Calculated properties

compound, symmetry, theory, remark, net magnetization [μB/atom]
cesium indium oxide CsInO, Fmmm, r²SCAN, -, 0.00
platinum iridium telluride Pt2IrTe4, R-3m, r2SCAN+rVV10, -, 0.00
Bi3Pt3O11, Pn-3, r²SCAN, -, 0.00
manganese titanium tin oxide Mn2Ti3SnO12, Cmm2, r2SCANh, -, 0.00
Mg3TiNi8Ga3Ge, Pm-3m, r²SCAN, -, 0.00
intermetallic Pd3ZnIn4, Im-3m, r2SCAN+rVV10, -, 0.00
lithium calcium scandium oxide Li2Ca6Sc4O11, P-3m1, r²SCAN, the magnetic order is undecided, 0.06
Ce2CH2, P-3m1, r2SCAN+D4, the magnetic order is undecided, 0.37
silica (SiO2), Cc, r²SCAN, -, 0.00
cesium aluminum titanium oxide CsAlTiO4, Pna2_1, r2SCAN+rVV10, -, 0.00
potassium vanadium oxide K2V3O8, P2_12_12, HSE, the magnetic order is undecided, 0.08
barium thiosilicate (Ba2SiS4), Pnma, r2SCAN+rVV10, -, 0.00
intermetallic Er2Hg3Ga, P3m1, r²SCAN, 4f moments left out, 0.00
Sr4HfO6, R-3c, r²SCAN, -, 0.00
VCuK2Se2S2, C2/c, r²SCAN, -, 0.00
LaIr3O6, C2/m, r²SCAN, -, 0.00
As2Se, C2/m, rev-vdW-DF2, -, 0.00
magnesium titanium tantalum oxide Mg2TiTaO6, P1, r2SCAN+U, the magnetic order is undecided, 0.10
tantalum cobalt silicide Ta4CoSi, Cmmm, r²SCAN, -, 0.00
AgZnPS4, I-4, r2SCAN+rVV10, -, 0.00
ScSbS, P2_1/m, r²SCAN, -, 0.00
RbTaO3, Pm-3m, r²SCAN, -, 0.00
LaSbSiO6, P2_1/m, r²SCAN, -, 0.00
yttrium titanium tantalate (YTiTaO6), Cm, r2SCANh, -, 0.00